DFT results

r²SCAN gives Th2RuB10 (Pbam) a theoretical E<sub>g</sub> (with SOC) of 0.00 eV.
r²SCAN predicts that Au<sub>3</sub>Sm<sub>10</sub>As<sub>8</sub>O<sub>10</sub> (I4/m, no. 87) (remark: 4f levels left out) has a theoretical E<sub>g</sub> (with SOC) of 0.00 eV.
r²SCAN predicts that Ag<sub>2</sub>Fr<sub>3</sub>F<sub>6</sub> (I4/mmm, no. 139) has a theoretical E<sub>g</sub> (with SOC) of 0.00 eV.
HSE predicts that AuSbSe (Pmn2<sub>1</sub>, no. 31) has a theoretical E<sub>g</sub> (with SOC) of 0.00 eV.
r²SCAN gives SnTaZr (P4/nmm, no. 129) a theoretical E<sub>g</sub> (with SOC) of 0.00 eV.
r²SCAN predicts that Nb2CoPt9 (P4/mmm) has a theoretical E<sub>g</sub> (with SOC) of 0.00 eV.
HSE predicts that Ta<sub>2</sub>P<sub>5</sub> (Pnma, no. 62) has a theoretical E<sub>g</sub> (with SOC) of 0.00 eV.
r²SCAN gives VTaSi (P4/nmm, no. 129) a theoretical E<sub>g</sub> (with SOC) of 0.00 eV.